Computed values

the reaction cyclo[C(CHC)CHCCHCHCH]* + O* → cyclo[C(CHC)CCCHCHCH]* + OH* on Ru(10-11)
functional: harmonic transition-state theory on r2SCAN+rVV10//rev-vdW-DF2
remark: the same calculation in rev-vdW-DF2 missed its lab check on barriers; the barrier may be too low, as DFT didn't follow the whole path
log10 of the forward rate constant in s⁻¹ (200 °C, per site at unit coverages): -4.5
log10 of the forward rate constant in s⁻¹ (300 °C, per site at unit coverages): -1.5
log10 of the forward rate constant in s⁻¹ (400 °C, per site at unit coverages): 0.7
log10 of the backward rate constant in s⁻¹ (300 °C, per site at unit coverages): 1.1

loss of one H atom from adsorbed N₂H₄ to the Ir(111) surface, leaving NH₂NH* and H*, at a fluorine precoverage of 13.6 atoms per nm², 1.03 nm² surface supercell
functional: harmonic transition-state theory on rev-vdW-DF2
remark: this method missed its lab check on clean surfaces' barriers
log10 of the forward rate constant in s⁻¹ (200 °C): -9.6
log10 of the forward rate constant in s⁻¹ (300 °C): -5.5
log10 of the forward rate constant in s⁻¹ (400 °C): -2.7
log10 of the backward rate constant in s⁻¹ (300 °C, per site at unit coverages): 3.0

dissociation of adsorbed Hacac into adsorbed acac and H on Mo(321), Hacac: acetylacetone (enol), acac: acetylacetonate
functional: harmonic transition-state theory on RPBE//rev-vdW-DF2
log10 of the forward rate constant in s⁻¹ (200 °C): 8.4
log10 of the forward rate constant in s⁻¹ (300 °C): 9.2
log10 of the forward rate constant in s⁻¹ (400 °C): 9.8
log10 of the backward rate constant in s⁻¹ (300 °C, per site at unit coverages): -0.4
log10 of the reaction probability per collision from the gas (300 °C): 0.0

reaction Mo(N(CH3)2)2(NH2)* → Mo(N(CH3)2)(NH2)* + N(CH3)2* on Mo/N-terminated β-Mo2N(001)
functional: harmonic transition-state theory on optB88-vdW//rev-vdW-DF2
remark: the same calculation in rev-vdW-DF2 missed its lab check on barriers
log10 of the forward rate constant in s⁻¹ (200 °C): 5.2
log10 of the forward rate constant in s⁻¹ (300 °C): 6.2
log10 of the forward rate constant in s⁻¹ (400 °C): 6.9
log10 of the backward rate constant in s⁻¹ (300 °C, per site at unit coverages): 6.1

reaction Ni(EtCp)2* → Ni(cyclo[C(CHCH3)CHCHCHCH])(EtCp)* + H* on Al/Ni-terminated NiAl(110) precovered with 12.2 Al per nm², 1.64 nm² surface supercell
functional: harmonic transition-state theory on rev-vdW-DF2
remark: this method missed its lab check on clean surfaces' barriers; may be too fast, as any rise to the separated fragments isn't counted
log10 of the forward rate constant in s⁻¹ (200 °C): 2.4
log10 of the forward rate constant in s⁻¹ (300 °C): 4.2
log10 of the forward rate constant in s⁻¹ (400 °C): 5.6
log10 of the reaction probability per collision from the gas (300 °C): -2.0

reaction Mo((CH3)3CN)2(CH3NCH2)(N(CH3)2)* → Mo((CH3)3CN)2(N(CH3)2)* + CH3NCH2* on Si-terminated hexagonal MoSi2(10-11)
functional: harmonic transition-state theory on rev-vdW-DF2
remark: this method missed its lab check on barriers; only an estimate, as no saddle converged
log10 of the forward rate constant in s⁻¹ (200 °C): 5.0
log10 of the forward rate constant in s⁻¹ (300 °C): 6.5
log10 of the forward rate constant in s⁻¹ (400 °C): 7.6
log10 of the backward rate constant in s⁻¹ (300 °C, per site at unit coverages): -4.3

elementary step CH₂CH* + * → CH₂* + CH* on Al-terminated RuAl(100)
functional: harmonic transition-state theory on rev-vdW-DF2
remark: this method missed its lab check on barriers
log10 of the forward rate constant in s⁻¹ (200 °C): -8.1
log10 of the forward rate constant in s⁻¹ (300 °C): -4.6
log10 of the forward rate constant in s⁻¹ (400 °C): -2.2
log10 of the backward rate constant in s⁻¹ (300 °C, per site at unit coverages): 1.5

reaction Rh(hfac)(CO)* → Rh(hfac)* + CO* on Rh(111), hfac: hexafluoroacetylacetonate
functional: harmonic transition-state theory on optB88-vdW//rev-vdW-DF2
remark: the same calculation in rev-vdW-DF2 missed its lab check on barriers
log10 of the forward rate constant in s⁻¹ (200 °C): 7.4
log10 of the forward rate constant in s⁻¹ (300 °C): 8.3
log10 of the forward rate constant in s⁻¹ (400 °C): 8.9
log10 of the backward rate constant in s⁻¹ (300 °C, per site at unit coverages): 10.5